Computed values

Compound	Space group	Case	Theory	Remark	Result
MgIn2GeN4	Pmn21	neutral Ge vacancy	r²SCAN	-	change of the net moment by a vacancy 0.00 μB
Cu$_2$ZnSiTe$_4$	I$\bar{4}$	-	an optimally tuned hybrid (PBE-based, with a spin-orbit correction)	-	calculated excess of the least direct gap over the band gap, by the optimally tuned hybrid 0.23 eV
(20$\bar{2}$3) LaCuSi surface	P6$_3$/mmc	-	PBEsol	-	surface energy 1.27 J/m²
Ti3C2Bi	P63/mmc	-	r²SCAN	-	calculated band gap 0.00 eV
TmGaS$_3$	Ama2	-	HSE06+D3	4f moments left out	net magnetic moment 0.00 μB per atom
V8NH2	C2/m	(100) surface	r²SCAN	-	surface energy 2.58 J/m²
LaEu$_4$O$_5$	I4/mmm	-	r²SCAN	-	shear modulus 66 GPa; Young's modulus 166 GPa
BaPd$_3$Al$_2$	P6/mmm	-	r²SCAN	-	bulk modulus 98 GPa